DFT results

Crystal; Theory; Remark; Barrier height from the separately adsorbed reactants [eV]
c-[C(CHCH3)CHCH(O)CHCH]* + O* → c-[C(CCH3)CHCH(O)CHCH]* + OH* on Ru(10-11); optB88-vdW//rev-vdW-DF2; "the same calculation in rev-vdW-DF2 missed its lab check; a lower path, on which other bonds change too, may exist"; 1.46
surface reaction MoF* + H* = Mo* + HF* on the (111) facet of Mo; rev-vdW-DF2; "this method missed its lab check; the saddle is only one stage's, and another may be higher; DFT didn't follow the whole path"; 1.97